crystal, symmetry, system, method, theoretical band gap Eg [eV]
(101̄0) Au₃Mg₄As surface, "R3̄m, rhombohedral", 6.7 Å film, DFT-HSE06, 0.00